WC gives ordered Si$_{0.5}$Sn$_{0.5}$ (I$\bar{4}$m2) a density of states within about 0.2 eV of the Fermi energy of 0.421 states/eV per atom and a ⟨v$_{F}$⟩ of 12.05 10⁵ m/s.

DFT-LDA gives WMo$_{2}$ (Fmmm) (under biaxial strain of +2% in the (100) plane) an average volume per atom of 16 Å³ per atom.

DFT (PBEsol) predicts that In$_{2}$SbCl (Pmn2$_{1}$) (ε = +2% along [010], all other strain components zero) (remark: without LO-TO splitting) has a maximum zone-center phonon frequency (no LO-TO splitting) of 212 1/cm.

GW (G0W0@LDA) gives HfSSe (P3m1) (under biaxial strain of +3% in the (0001) plane) a calculated electronic band gap of 1.4 eV.